DFT results

| formula | symmetry | case | functional | remark | result |
|---|---|---|---|---|---|
| CuScKO3 | Imm2 | - | DFT-PBEsol | - | electronic density of states near the Fermi level (within about 0.2 eV) 0.165 states/eV per atom |
| Cu2CdSnO4 | P-3m1 | at 8 GPa | PBE+U+D3(BJ) | - | electronic density of states near the Fermi level (within about 0.2 eV) 0.499 states/eV per atom; largest atomic spin magnetic moment 0.003 Bohr magnetons |
| L12 PtAu3 | Pm-3m | +1% uniaxial strain along [111] | revPBE | doubtful: the k-mesh, or the interpolation on it, may be too coarse | electronic density of states near the Fermi level (within about 0.2 eV) 0.459 states/eV per atom; avg. Fermi velocity v_F 6.669 10⁵ m/s |
| NiPdGe2 | Pmn2_1 | +4.5% uniaxial strain along [001], other dimensions held | DFT-PBE | - | electronic density of states near the Fermi level (within about 0.2 eV) 0.316 states/eV per atom |